Computed values

compound, symmetry, method, bulk elastic modulus [GPa]
ScCu3In2O6, "P-3m1, no. 164", PET-MAD-S 1.6 (machine-learned potential), 139